HfOBr2 in Immm; r2SCAN; electronic permittivity: 3.90; lowest optical vibration at Γ: -80 cm⁻¹; highest vibration at Γ, with the longitudinal shift: 788 cm⁻¹
NaLiB12C2 in Pm; r2SCAN; electronic permittivity: 6.99; lowest optical vibration at Γ: 183 cm⁻¹; highest vibration at Γ, with the longitudinal shift: 1484 cm⁻¹
Ga2AlSb3 in Imm2; r2SCAN; electronic permittivity: 13.29; lowest optical vibration at Γ: 61 cm⁻¹; highest vibration at Γ, with the longitudinal shift: 322 cm⁻¹; polar coupling factor 1/ε∞ − 1/ε0: 0.0065
CdLu₂Te₄ in Fd3̄m; r2SCAN; electronic permittivity: 8.27
BaNb2O3N2 in C2/m; r2SCAN; electronic permittivity: 7.36
celestine (strontium sulfate); HSE06; electronic permittivity: 2.58; lowest optical vibration at Γ: -34 cm⁻¹; highest vibration at Γ, with the longitudinal shift: 1290 cm⁻¹
Ruddlesden-Popper Ba2ZrO4 in I4/mmm; r2SCAN; electronic permittivity: 4.16
CuBe4As3 in Ibca; r2SCAN; electronic permittivity: 11.19; lowest optical vibration at Γ: 64 cm⁻¹; highest vibration at Γ, with the longitudinal shift: 572 cm⁻¹
MgNaP in P4/nmm; r2SCAN; electronic permittivity: 5.92; lowest optical vibration at Γ: 84 cm⁻¹; highest vibration at Γ, with the longitudinal shift: 386 cm⁻¹; polar coupling factor 1/ε∞ − 1/ε0: 0.1062
LiNaO₂Zn in P3m1; r2SCAN; electronic permittivity: 3.33; lowest optical vibration at Γ: 152 cm⁻¹; highest vibration at Γ, with the longitudinal shift: 647 cm⁻¹
BiCs₂F₆Li in Fm3̄m; HSE06; electronic permittivity: 2.44; lowest optical vibration at Γ: -137 cm⁻¹; highest vibration at Γ, with the longitudinal shift: 432 cm⁻¹
Li₂O₄PbSi in I4̄2m; r2SCAN; electronic permittivity: 4.05; lowest optical vibration at Γ: 91 cm⁻¹; highest vibration at Γ, with the longitudinal shift: 950 cm⁻¹; mean frequency of the polar vibrations: 99 cm⁻¹
lutetium oxychloride in P4/nmm; r2SCAN; electronic permittivity: 3.78; lowest optical vibration at Γ: 77 cm⁻¹; highest vibration at Γ, with the longitudinal shift: 608 cm⁻¹; least principal static permittivity: 6.76
thallium perrhenate in Pnma; r2SCAN; electronic permittivity: 3.32; lowest optical vibration at Γ: -15 cm⁻¹; highest vibration at Γ, with the longitudinal shift: 995 cm⁻¹
CaZrSi2O7 in C2; r2SCAN; electronic permittivity: 3.17; lowest optical vibration at Γ: 83 cm⁻¹; highest vibration at Γ, with the longitudinal shift: 1104 cm⁻¹
CaN₂Zr in R3̄m; r2SCAN; electronic permittivity: 8.59; lowest optical vibration: 133 cm⁻¹; highest vibration at Γ, with the longitudinal shift: 615 cm⁻¹; largest principal refractive index: 3.03; largest principal Born charge of Zr: 6.43 e
CsF₆Li₂Y in Fm3̄m; HSE06; electronic permittivity: 2.62; lowest optical vibration at Γ: -275 cm⁻¹; highest vibration at Γ, with the longitudinal shift: 528 cm⁻¹
O₆ScSr₂Ta in P2₁/c; r2SCAN; electronic permittivity: 4.29; lowest optical vibration at Γ: 79 cm⁻¹; highest vibration at Γ, with the longitudinal shift: 832 cm⁻¹; mean frequency of the polar vibrations: 175 cm⁻¹
B₂F₄H₄Na₂ in P3m1; r2SCAN; electronic permittivity: 1.89; lowest optical vibration: -78 cm⁻¹; highest vibration at Γ, with the longitudinal shift: 2465 cm⁻¹
K2UTiO6 in C2/m; r2SCAN; electronic permittivity: 4.93; lowest optical vibration at Γ: 69 cm⁻¹; highest vibration at Γ, with the longitudinal shift: 840 cm⁻¹; mean frequency of the polar vibrations: 128 cm⁻¹
BiO₄Pa in I4₁/amd; PBEsol; electronic permittivity: 7.04; lowest optical vibration at Γ: 81 cm⁻¹; highest vibration at Γ, with the longitudinal shift: 623 cm⁻¹; mean frequency of the polar vibrations: 179 cm⁻¹
HgLa₂O₂Se₂ in P4₂/nmc; r2SCAN; electronic permittivity: 6.73; lowest optical vibration at Γ: 25 cm⁻¹; highest vibration at Γ, with the longitudinal shift: 530 cm⁻¹; mean frequency of the polar vibrations: 65 cm⁻¹
AgS₂Sc in R3m; r2SCAN; electronic permittivity: 7.53
AlI₃Li₂Te in Cm; r2SCAN; electronic permittivity: 3.94
LiBa2SbTe in P-6m2; r2SCAN; electronic permittivity: 6.78
phosphorus pentoxide in R3c; r2SCAN; electronic permittivity: 1.97; lowest optical vibration: 5 cm⁻¹; highest vibration at Γ, with the longitudinal shift: 1442 cm⁻¹; polar coupling factor 1/ε∞ − 1/ε0: 0.120
AlLi₃O₉W₂ in P3c1; r2SCAN; electronic permittivity: 4.75; lowest optical vibration at Γ: 85 cm⁻¹; highest vibration at Γ, with the longitudinal shift: 935 cm⁻¹; mean frequency of the polar vibrations: 157 cm⁻¹
BiGaO₃ in Pc; r2SCAN; electronic permittivity: 5.04; lowest optical vibration at Γ: 54 cm⁻¹; highest vibration at Γ, with the longitudinal shift: 721 cm⁻¹; mean frequency of the polar vibrations: 90 cm⁻¹
Na₄O₂₄Ti₁₁ in Cmcm; r2SCAN; electronic permittivity: 4.84; lowest optical vibration: 32 cm⁻¹; highest vibration at Γ, with the longitudinal shift: 976 cm⁻¹; frequency of Na in step with its own copies: 132 cm⁻¹
ferroelectric potassium dihydrogen phosphate; r2SCAN; electronic permittivity: 2.24; lowest optical vibration at Γ: 95 cm⁻¹; highest vibration at Γ, with the longitudinal shift: 2645 cm⁻¹ [experiment: KH2PO4 (I-42d): electronic permittivity 2.16 (single crystal, at 500 nm, along c, square of index near 500 nm, not long-wavelength limit)]
AgBiI₄O₁₂ in Cc; r2SCAN; electronic permittivity: 4.56
double perovskite Ba₂InO₆Sb; r2SCAN; electronic permittivity: 4.26; lowest optical vibration at Γ: 59 cm⁻¹; highest vibration at Γ, with the longitudinal shift: 750 cm⁻¹; mean frequency of the polar vibrations: 171 cm⁻¹